Task: estimate the rev-vdW-DF2 result for an ordered monolayer of the aminosilane C16H37NSi (O-H* + R-SiMe2(NMe2) → O-SiMe2R* + HNMe2, R = dodecyl) on OH-terminated α-quartz SiO2(0001) with 9.7 geminal OH groups per nm² (packing density 2.44 molecules/nm², 2 per supercell) (remark: this kind of calculation missed its lab check; such changes were mostly too negative).
Answer: work function shift relative to the uncoated surface, from the vacuum potential step in the absence of band bending -0.98 eV

Task: estimate the r²SCAN+rVV10 on rescaled rev-vdW-DF2 geometries result for the Cl_Co defect 4.3 Å beneath the Co/Si-terminated (100) surface of CoSi (remark: the same calculation in rev-vdW-DF2 missed its lab check on pure metals; the slab may have a lower magnetic state; the clean slab may be magnetic; metastable, as a structure with a displaced host atom lies lower).
Answer: ΔE_sub for μ(Cl) = E(HCl gas) − ½ E(H2 gas) and μ(Co) = E(FM solid Co) 7.04 eV

Q: What does r²SCAN+rVV10 give for a single Ru adatom on Mg-substituted W(110) (Mg in 1/4 of the top layer) (remark: not checked against measurements; the added element's arrangement is assumed)?
A: The adatom migration barrier for hopping in the most favorable direction is 2.100 eV and the exchange diffusion barrier with a surface atom is 2.040 eV.

Task: estimate the HSE06 result for the silicon–vacancy complex (Si_Ga–V_Ga) in ZnGaInO4 in P2/m (Ga and Zn ordered in rows, charge -1, spin 1/2, about C1 symmetry, nucleus: Zn with 4 O at 1.97 to 2.00 Å, 2.0 Å from the atom with the most spin) (remark: this charge is never the stable one).
Answer: ⁶⁷Zn quadrupolar coupling constant C_Q 10.1 MHz, EFG asymmetry (V_xx − V_yy)/V_zz 0.54, spin density integrated over the atom's Voronoi cell 0.002 electrons, s-orbital spin population in the atom's PAW sphere -0.004 electrons, atomic p spin population ρ_p (PAW sphere) -0.005 electrons and d-orbital spin population in the atom's PAW sphere 0.010 electrons

Q: What does PBEsol ΔSCF on r²SCAN+rVV10 geometries give for a Cl atom (in Cl3Hf; bonded to Hf, and to Zr of the surface; accepting an H bond from O) of the adsorbed product of the step O-H* + HfCl4 → O-HfCl3* + HCl on ZrO2(001) (monoclinic, hydroxylated, bridging OH at 7.5 nm⁻²) (coverage = 0.93/nm2) (remark: not checked against measurements; the product may have lower forms)?
A: The Cl 2p3/2 core-level shift (CLS) from the line of Cl bound to Hf in gas-phase HfCl4 is -2.14 eV.

Task: estimate the r²SCAN+rVV10 result for adsorbed F2 on unpassivated Ge(100) with a p(2×2) buckled-dimer reconstruction (coverage 0.78 per nm², reacted: split into 2 × F (on Ge), 1 F-F bond opened).
Answer: ΔE_c,nl on adsorption (nonlocal dispersion term) -0.07 eV

Task: estimate the HSE06-D3(BJ)//r²SCAN+rVV10 result for the reaction Hf(NMe2)4 → HfC8H24N4(H)* (in which the surface's O-H bond parts, with what it took from the surface in brackets; Hf(NMe2)4 = tetrakis(dimethylamido)hafnium) at a full inhibitor layer of butanethiol (bound by BuSH + OH* → C4H9S* + H2O; 3.3 per nm²), less one molecule per cell, on amorphous HfO2 with 6.7 OH per nm² (1.19 nm² cell) (remark: not checked against measurements; from a constrained structure, not a true saddle; one patch of a glass that a learned potential made).
Answer: ΔE‡ relative to the separated reactants -1.03 eV and transition-state energy difference between the inhibited and uninhibited surfaces (inhibited − uninhibited, each at its best site) 1.45 eV

Q: What does r²SCAN with semicore states give for a Ga atom (bonded to 4 O at 1.83 to 1.92 Å) in amorphous GaZnO_x (Ga/Zn = 5/1) (pristine structure from quench run 2) (remark: such values missed their lab check; a learned potential made the glass)?
A: The NQCC C_Q for Ga-71 is -12.4 MHz.

Q: What does HSE06 on r²SCAN+rVV10 geometries give for P42/nmc tetragonal ZrO2 containing 12.5% cerium on the metal sites (+2% biaxial strain relative to the polar phase's (111) plane, lowest-energy orientation for this phase, one Zr28Ce4O64 SQS cell) (remark: not checked against measurements; the tetragonal cell is distorted, and is tetragonal only on average)?
A: The theoretical bandgap energy (counting any defect levels) is 3.88 eV.

Task: estimate the optB86b-vdW result for a 4-layer stack of InSe in AbbA BaaB AbbA BaaB stacking (sites lettered from the bottom, anions in capitals) (remark: not checked against measurements).
Answer: theoretical bandgap energy 0.71 eV

Task: estimate the rev-vdW-DF2 result for the reaction MoOCl4* → MoCl4* + O* on Mo(110) precovered with 10.7 H per nm² (1.12 nm² cell) (remark: this method missed its lab check on clean surfaces' barriers; an adsorbed state may be short-lived; it may split as it lands; the layer rearranges into a higher form than its reference, and a lower one may exist; no saddle, as the path falls straight to the products).
Answer: energy barrier of the proposed pathway from the adsorbed reactant 0.20 eV

Q: What does r²SCAN+rVV10//rev-vdW-DF2 give for a layer of adsorbed C5H5 on a Ru(0001) slab (slab area 1.59 × 10⁻¹⁴ cm² per cell) (remark: not checked against measurements)?
A: The mean energy of formation per adsorbate from CH4(g) and H2(g) at 0.6 per nm² is 4.01 eV, the mean energy of formation per adsorbate from CH4(g) and H2(g) at 1.3 per nm² is 4.05 eV, the mean energy of formation per adsorbate from CH4(g) and H2(g) at 1.9 per nm² is 4.14 eV, the mean energy of formation per adsorbate from CH4(g) and H2(g) at 2.5 per nm² is 4.23 eV, the mean energy of formation per adsorbate from CH4(g) and H2(g) at 3.1 per nm² is 4.50 eV and the mean energy of formation per adsorbate from CH4(g) and H2(g) at 4.4 per nm² is 5.24 eV.